DFT results

According to RPBE at r2SCAN's lattice, the (H_i–Ti_Hf) defect complex in baddeleyite-type HfO2 (charge 0, C1 symmetry, local vibrational mode: the highest of 3, mainly a stretch of O-H) (remark: rough, as the stretch pulls hard on its neighbours) has a harmonic wavenumber ν̃ of 3254 cm-1.
At the LAK on r2SCAN geometries level, an O atom (bonded to 3 In and 1 Zn; 3.19 Å from the defect) at interstitial H (charge -1; as a hydroxyl; nearest metals Zn at 2.5 Å, In at 2.7 Å, In at 2.8 Å, In at 3.0 Å and Zn at 3.1 Å) in a-In–Ga–Zn–O with cation ratio In:Ga:Zn = 2:1:2 (remark: such values missed their lab check; a learned potential made the glass; metals trap two of the electrons, and in HSE06 such forms are almost never as stable as charge +1; includes a lasting rearrangement of the glass; the sign means little, as η is near 1) shows a ¹⁷O quadrupole coupling C_Q (eQV_zz/h) of -3.54 MHz.
According to HSE06 (partly with r2SCAN force constants) + T-matrix and Boltzmann transport, Ga on Si's site in β-Si3N4 in P63/m (neutral, 1 unpaired electron, 1e20 defects/cm³, averaged over directions) (remark: the same calculation in r2SCAN missed its lab check; leaves out scattering by the defect's spin or reorientation; may not be converged in the phonon mesh; this method makes the pure crystal's conductivity far too high) has a κ_lat at 300 K with boundary scattering (L = 20 nm) of 16.6 W/mK, a κ_lat at 300 K with boundary scattering (L = 100 nm) of 29.8 W/mK and a κ_lat at 300 K with boundary scattering (L = 1000 nm) of 49.5 W/mK.
According to PBEsol on rescaled r2SCAN geometries, the N_i defect in Mo1 P1 in P-6m2 (NH3/H2 atmosphere at 1 bar per gas, in the absence of compound formation) (remark: not checked against measurements) has a log10 of the nitrogen solubility (atoms per host atom) at 100 °C of -45.4, a log10 of the nitrogen solubility (atoms per host atom) at 400 °C of -24.7 and a log10 of the nitrogen solubility (atoms per host atom) at 800 °C of -15.0.
At the optB86b-vdW on r2SCAN geometries level, Fe migration by the vacancy mechanism in Ni2Si in Pnma (on Ni's site, paired with a vacancy of Ni, axes b < a < c) (remark: not checked against measurements; activation energies built on it missed their lab check) shows an Em along [010] of 1.23 eV, an upper estimate of the hopping barrier for two-dimensional migration within the (100) plane of 1.54 eV, an upper-bound activation energy for migration in three dimensions of 1.88 eV and a peak energy of the highest impurity–vacancy exchange step, measured from the most strongly bound impurity–vacancy pair of 1.23 eV.
At the r2SCAN+rVV10 level, an adsorbed Pt monomer on compressively strained Cu(111) (1.5%, biaxial) (remark: this method missed its lab check on metal adatoms) shows an E_ads (vs. isolated atom, negative = bound) of -4.718 eV.
At the r2SCAN on HSE06 geometries level, the (Ti_Zr–N_O) defect complex in monoclinic ZrO2 (charge 0, spin 1/2, on the O site with 3 Zr at a mean 2.09 Å, about C1 symmetry, nucleus: Ti with 6 O at 1.86 to 2.35 Å and 1 N at 1.96 Å, part of the defect, 1.96 Å from the atom with the most spin) (remark: not checked against measurements; this charge is never the stable one) shows a ⁴⁷Ti QCC of -30.6 MHz.
According to HSE06, B on N's site in BN in F-43m (net spin 0 μB at charge +4 and 1 μB at charge +3) (remark: one charge is never the lowest (negative U); an unsure charge correction; such values missed their lab check) has a FWHM at 0 K of the luminescence from electron capture by a centre of charge +4 of 0.64 eV.
According to r2SCAN ΔSCF on r2SCAN+rVV10 geometries, a C atom (bonded to 2 H, C and Si) of intact adsorbed Si(nPr)Cl3 on clean W(110) surface (adsorbate coverage of 0.88 per nm²) (remark: not checked against measurements; at best metastable, as a reacted form is lower) has a core-level C 1s binding-energy shift (relative to C bonded to 2 H, C and Si in gaseous Si(nPr)Cl3, after adding the adsorbate-free surface's work function) of -0.97 eV, an initial-state part of the C 1s shift (relative to C bonded to 2 H, C and Si in gaseous Si(nPr)Cl3, after adding the adsorbate-free surface's work function) of 1.10 eV and a final-state (screening) part of the C 1s shift (relative to C bonded to 2 H, C and Si in gaseous Si(nPr)Cl3, after adding the adsorbate-free surface's work function) of -2.07 eV.
At the r2SCAN with semicore states level, an O atom (bonded to 3 In and 1 Zn at 1.95 to 2.32 Å) in amorphous In-Zn oxide (In:Zn = 1:1) (defect-free, quenched sample 5) (remark: such values missed their lab check; a learned potential made the glass) shows a ¹⁷O quadrupole coupling C_Q (eQV_zz/h) of 2.97 MHz.
According to PBEsol on r2SCAN geometries, an extra Ni atom in amorphous SnO2 (charge +3, Fermi level at mid-gap, mean over cells' lowest sites) (remark: not checked against measurements; a learned potential made the glass) has a dissolution energy relative to bulk Ni of -2.71 eV and a solution energy relative to a free Ni atom of -8.17 eV.
At the r²SCAN level, Mn substituting for Ni at the Σ7 (321)[-111] symmetric tilt grain boundary in CsCl-type NiAl (substituting for Ni 0.5 Å from the boundary plane, one solute atom per 0.92 nm²) (remark: not checked against measurements) shows an impurity segregation energy with respect to a substitutional lattice site in bulk NiAl (negative if bound) of -0.34 eV.